We ran DFT-r2SCAN on rhombohedral NiFe2VO6 [R32] and found that its total magnetic moment per atom is 0.00 μ_B/atom.

When tetragonal La2YbSb4 [P-4m2] is calculated with DFT-r2SCAN (remark: the magnetic order is undecided), the total magnetic moment per atom is 0.04 μ_B/atom.

We ran r2SCAN+U on monoclinic NaLaNiRuO6 [P21] and found that its total magnetic moment per atom is 0.40 μ_B/atom.

When tetragonal MnFeNi2Sb2 [P-4m2] is calculated with r2SCAN+rVV10, the total magnetic moment per atom is 1.42 μ_B/atom.